First-principles data

| compound | symmetry | case | method | work function φ [eV] | experiment |
|---|---|---|---|---|---|
| ThS | Fm-3m | (110) surface, 10.0 Å film | PBEsol | 3.0 | ThS (Fm-3m): work function 3.4 eV (Richardson constant 100 A/cm2K2) |
| hexagonal ReB2 | - | (10-10) facet, 10.1 Å film | RPBE | 4.6 | - |